First-principles data

DD-PBE0 on HSE06 geometries run on monoclinic ZrO2, (F_i–H_i) defect complex, charge -1, spin 1/2, about C1 symmetry, nucleus: Zr with 7 O at 2.06 to 2.28 Å, 3.34 Å from the atom with the most spin (remark: hardly checked against measurements for such a metal; this charge is never the stable one; the orbital term is left out, and may be large; the isotropic part lacks core polarization) finished: ⁹¹Zr anisotropic hyperfine coupling constant b (A∥ = a + 2b) = -1.20 MHz